First-principles data

Compound; Symmetry; Method; Mg₃Sb₂–Mg₃As₂ mixing energy (P3̄m1 endmembers as reference) [meV per atom]
Mg₆Sb₃As; Cm, no. 8; LDA; 14.15